Calculated properties

Within SCAN, the (010) surface of LiTaO3 in Cmcm (11.3 Å film) (remark: doubtful: it includes the strain energy of another functional's geometry) is found to have an E_surf of 3.34 J/m². Within HSE12s+SOC, the (100) surface plane of FrLiPo in No. 129 (thickness t = 10.3 Å) (remark: doubtful: it includes the strain energy of another functional's geometry) is found to have an E_surf of 0.21 J/m². Within r2SCAN+rVV10, the (010) surface plane of In3Ni5Sn2 in No. 63 (thickness t = 12.7 Å) (remark: doubtful: it includes the strain energy of another functional's geometry) is found to have an E_surf of 1.54 J/m². The (11-20) surface plane of La4N2O in No. 166 (thickness t = 3.6 Å) was studied in PBEsol, where its E_surf equals 0.68 J/m². Within r2SCAN, the (101) surface of Sr2PdIn2Sn4 in I4/mmm (22.7 Å film) is found to have an E_surf of 0.48 J/m². Within vdW-DF-cx, the (010) surface plane of As2Ga3In2Sb3 in No. 44 (thickness t = 8.6 Å) (remark: doubtful: it includes the strain energy of another functional's geometry) is found to have an E_surf of 0.59 J/m². Within r2SCAN+rVV10, the (11-20) surface of Y2TeS in R3m (7.9 Å film) is found to have an E_surf of 1.19 J/m². The (100) surface plane of CrV8 in No. 139 (thickness t = 4.4 Å) was studied in MACE-MPA-0 (machine-learned potential), where its E_surf equals 2.84 J/m². The (11-20) surface of InAl2NAs2 in P3m1 (9.6 Å film) was studied in r2SCAN+rVV10, where its E_surf equals 0.85 J/m². The (010) surface plane of BiCaO3 in No. 14 (thickness t = 6.0 Å) was studied in r2SCAN+D3(BJ), where its E_surf equals 1.03 J/m². Within r2SCAN, the (11-20) surface plane of Pb3S2Se3Sn2 in No. 160 (thickness t = 6.3 Å) (remark: doubtful: the cells may differ in a second way, such as a distortion that only some of them made, so their differences needn't come from the stated change) is found to have an E_surf of 0.41 J/m². Within HSE06, the (110) surface of TaMn in Pm-3m (6.4 Å film) (remark: doubtful: it includes the strain energy of another functional's geometry) is found to have an E_surf of 2.35 J/m².